- MeNCH2 adsorbed on α-cristobalite SiO2(101) with 4.9 single silanols per nm², coverage 0.61 per nm², intact: rev-vdW-DF2//r2SCAN+rVV10 (remark: the same calculation in r2SCAN+rVV10 missed its lab check) adsorption energy (negative if bound) -0.74 eV
- MeNH2 adsorbed on hydroxylated α-Al2O3(0001), with 15.3 bridging OH per nm², intact molecule, surface coverage 0.73 nm^-2: RPA+rSE@PBEsol//r2SCAN+rVV10 (remark: not checked against measurements) adsorption energy (negative if bound) -0.53 eV
- CO on hydroxylated monoclinic HfO2(-111) with 2.3 terminal and 2.3 bridging OH per nm², intact molecule, surface coverage 0.76 nm^-2: rev-vdW-DF2//r2SCAN+rVV10 (remark: not checked against measurements) adsorption energy (negative if bound) -0.54 eV
- MeCHO adsorbed on β-Si3N4(0001) with 6.0 F and 6.0 NH per nm², intact molecule, surface coverage 0.67 nm^-2: r2SCAN+rVV10 (remark: not checked against measurements) adsorption energy (negative if bound) -0.52 eV
- SiMe3(OMe) adsorbed on bare CoSi2(111), ending in a Si-Co-Si trilayer, intact molecule, surface coverage 0.91 nm^-2: vdW-DF2 (remark: not checked against measurements) adsorption energy (negative if bound) -0.46 eV
- ZrF4 adsorbed on Si-terminated ZrSi2(021) (axes c < a < b): r2SCAN+rVV10//rev-vdW-DF2 (remark: the same calculation in rev-vdW-DF2 missed its lab check) adsorption energy (negative if bound) -1.50 eV, formation energy (against Zr(s), HF(g) and H2(g)) -8.11 eV
- H2 adsorbed on Mo(321) precovered with 10.8 O per nm², 1.11 nm² cell: optB88-vdW//rev-vdW-DF2 (remark: the same calculation in rev-vdW-DF2 missed its lab check on clean surfaces) adsorption energy (negative if bound) -0.42 eV
- trisilylamine adsorbed on Ge(100)-(2×1), with one H on each dimer atom, intact molecule, surface coverage 0.78 nm^-2: r2SCAN+rVV10 (remark: not checked against measurements) adsorption energy (negative if bound) -0.44 eV
- trimethylindium molecule adsorbed on the bare (110) surface of GaAs, intact molecule, surface coverage 0.74 nm^-2: ωB97M-V//r2SCAN+rVV10 (remark: the same calculation in r2SCAN+rVV10 missed its lab check; partly dissociated, with a bond stretched by over 18%; at best metastable, as a reacted form is lower in r2SCAN+rVV10) adsorption energy (negative if bound) -1.46 eV
- RuCp2 adsorbed on Si0.5Ge0.5(100)-(2×1), with one H on each dimer atom, intact molecule, surface coverage 0.82 nm^-2: rev-vdW-DF2//r2SCAN+rVV10 (remark: not checked against measurements; one random arrangement of the alloy) adsorption energy (negative if bound) -0.50 eV
- C2H6 adsorbed on the clean Cu(111) surface, intact molecule, surface coverage 1.14 nm^-2: r2SCAN+rVV10 (remark: this method missed its lab check) adsorption energy (negative if bound) -0.27 eV
- InCl3 adsorbed on single-layer MoS2 without a substrate, intact molecule, surface coverage 0.72 nm^-2: HSE06-D3//r2SCAN+rVV10 (remark: not checked against measurements; counts from the monomer, though the vapour can be largely dimers) adsorption energy (negative if bound) -1.11 eV